DFT-PBEsol predicts that Pb₃Hf₂TiO₉ in P3m1 has an atomic volume of 13.5 Å³/atom. DFT-r2SCAN gives NbMoCu₆ in P4/mmm an atomic volume of 12.8 Å³/atom. DFT-PBEsol predicts that CsRbS in F4̄3m has an atomic volume of 40.6 Å³/atom. DFT-PBEsol gives InGa₅As₆ in Pmm2 an atomic volume of 23.5 Å³/atom.